DFT results

compound  case  theory  remark  result
EtSH adsorbed on α-cristobalite SiO2(101) with 2.4 OSiMe3 and 2.4 OH per nm²  not dissociated, surface concentration 0.61E14 cm-2  CCSD(T)-corrected RPA+rSE//r2SCAN+rVV10  not checked against measurements; one of several forms of this termination  adsorption energy E_ads (negative = exothermic) -0.48 eV
OH on the 2×1 reconstructed Si(100) surface terminated by one H per dimer atom  not dissociated, surface concentration 0.85E14 cm-2  r2SCAN+rVV10  not checked against measurements; a bond of the surface opens  adsorption energy E_ads (negative = exothermic) -2.57 eV
SiH2Cl2 adsorbate on a fluorinated α-Al2O3(0001) slab, 15.3 bridging F atoms/nm²  not dissociated, surface concentration 0.73E14 cm-2  rev-vdW-DF2//r2SCAN+rVV10  not checked against measurements  adsorption energy E_ads (negative = exothermic) -0.24 eV
atomic F adsorbed on hydroxylated monoclinic HfO2(-111), with 2.3 terminal OH and 2.3 bridging OH per nm²  0.76/nm² coverage  RPBE-D3//r2SCAN+rVV10  not checked against measurements  adsorption energy E_ads (negative = exothermic) -2.59 eV; Ead referenced to 0.5 F2 -1.61 eV